[HSE] theta-alumina, F atom occupying an O lattice site paired with a F atom occupying an O lattice site (F_O–F_O), charge -1, spin 1/2, on the O site with 3 Al at a mean 1.83 Å and the O site with 3 Al at a mean 1.79 Å, about C1 symmetry, nucleus: Al with 5 O at 1.88 to 2.04 Å, 2.86 Å from the atom with the most spin (remark: the isotropic part lacks core polarization): ²⁷Al isotropic hyperfine coupling constant = 559 MHz, axial part b of the aluminum-27 hyperfine interaction (A∥ = A_iso + 2b) = 20.3 MHz
[r2SCAN on HSE06 geometries] wurtzite aluminum nitride, Zn atom occupying an Al lattice site paired with a Mg atom occupying an Al lattice site (Zn_Al–Mg_Al), charge 0, spin 1, about Cs symmetry, nucleus: Al with 4 N at 1.88 to 1.93 Å, 4.94 Å from the atom with the most spin (remark: the isotropic part lacks core polarization): ²⁷Al isotropic hyperfine coupling constant = -8.86 MHz, axial part b of the aluminum-27 hyperfine interaction (A∥ = A_iso + 2b) = 0.55 MHz